{"compound": "(101)-oriented alpha-cristobalite SiO2 with 4.9 Q3 Si-OH surface sites per nm²", "system": "band of the Hf-O stretch of O bonded to Hf and In (mixed with the bend of OH bonded to Si; one mode per cell) at the reacting site after the step In-O-H* + HfCl4 → In-O-HfCl3* + HCl (earlier: InMe3 binds at O-H and loses Me as CH4, then H2O replaces the grafted group's Me with OH, releasing CH4 (twice)), cell area 1.6 nm²", "method": "rev-vdW-DF2", "remark": "the product may have lower forms", "avg. bond length (stretching bonds) [Å]": 1.874}